Computed values

- rhombohedral magnesium hafnate [No. 155]: mBJ (remark: doubtful) hole effective mass m_h* harmonically averaged over directions 7.888 m_e
- rhombohedral Na3Ag3SbAs [No. 160]: r²SCAN hole effective mass m_h* harmonically averaged over directions 0.298 m_e, largest normal-mode wavenumber at the simulation cell's Brillouin-zone center 240.3 1/cm, ΔE_mix vs. R-3m Na3Ag3Sb2 and R-3m Na3Ag3As2 3.212 meV per atom
- monoclinic Li2ThPbSe4 [No. 10]: r²SCAN hole effective mass m_h* harmonically averaged over directions 0.643 m_e
- rhombohedral SrAl2TiO6 [No. 148]: mTASK (remark: doubtful) hole effective mass m_h* harmonically averaged over directions 1.040 m_e
- cubic ordered RbMg0.5Cd0.5F3 [No. 225]: PBEsol (remark: doubtful: two programs disagree under PBEsol) hole effective mass m_h* harmonically averaged over directions 8.252 m_e
- rhombohedral CsNa2RhCl6 [No. 148]: vdW-DF3-opt2 (remark: doubtful) hole effective mass m_h* harmonically averaged over directions 3.700 m_e
- Zn3SeTeS [Cc]: LDA (remark: doubtful) hole effective mass m_h* harmonically averaged over directions 0.226 m_e
- rhombohedral Cd7S5Se2 [No. 160]: GAM hole effective mass m_h* harmonically averaged over directions 0.402 m_e
- rhombohedral InTaF6 [No. 166]: r²SCAN hole effective mass m_h* harmonically averaged over directions 1.360 m_e
- rhombohedral CaZn2TeO6 [No. 146]: GAM (remark: doubtful) hole effective mass m_h* harmonically averaged over directions 3.742 m_e
- triclinic InAl2Ga3N6 [No. 1]: r2SCAN+D3(BJ) hole effective mass m_h* harmonically averaged over directions 0.550 m_e, largest normal-mode wavenumber at the simulation cell's Brillouin-zone center 751.1 1/cm, ΔE_mix vs. P31m InGa5N6 and P31m InAl5N6 -1.539 meV per atom
- Mg2Zn3SSe4 [R3m]: r²SCAN hole effective mass m_h* harmonically averaged over directions 0.436 m_e
- tetragonal Cs2SnCl4I2 [No. 139]: PBEsol+D3(BJ)-ATM (remark: doubtful) hole effective mass m_h* harmonically averaged over directions 0.932 m_e
- tetragonal ordered Mg2Si0.5Ge0.5O4 [No. 82]: PBEsol (remark: doubtful) hole effective mass m_h* harmonically averaged over directions 3.540 m_e
- rhombohedral ordered Cd0.6Zn0.4S0.8Te0.2 [No. 160]: r²SCAN hole effective mass m_h* harmonically averaged over directions 0.315 m_e
- tetragonal ordered Ge0.9Si0.1 [No. 82]: HSE03 hole effective mass m_h* harmonically averaged over directions 0.084 m_e
- Na6S2Se [I4/mmm]: OFR2 (remark: doubtful) hole effective mass m_h* harmonically averaged over directions 1.052 m_e
- TlInS2 [R3m]: PBEsol hole effective mass m_h* harmonically averaged over directions 0.326 m_e, shear modulus (VRH average) 24.79 GPa, Young's modulus E in the Hill approximation 64.45 GPa, C11 87.81 GPa, C12 39.28 GPa
- tetragonal Rb2CaBr2I2 [No. 139]: r2SCAN+D3(BJ) (remark: doubtful) hole effective mass m_h* harmonically averaged over directions 1.684 m_e
- triclinic ordered CaBr3.5Cl0.5 [No. 1]: r2SCAN+D4 hole effective mass m_h* harmonically averaged over directions 1.520 m_e
- YInGa2N4 [P3m1]: PBEsol hole effective mass m_h* harmonically averaged over directions 0.661 m_e, shear modulus (VRH average) 39.63 GPa, Young's modulus E in the Hill approximation 108.8 GPa, C11 224.1 GPa, C12 95.18 GPa
- monoclinic Cs2LiAg3F6 [No. 5]: r²SCAN (remark: doubtful) hole effective mass m_h* harmonically averaged over directions 3.385 m_e
- orthorhombic ordered Sc0.625In0.375N [No. 47]: r²SCAN (remark: doubtful) hole effective mass m_h* harmonically averaged over directions 0.498 m_e
- rhombohedral BeCd4S2Se3 [No. 160]: r²SCAN hole effective mass m_h* harmonically averaged over directions 0.365 m_e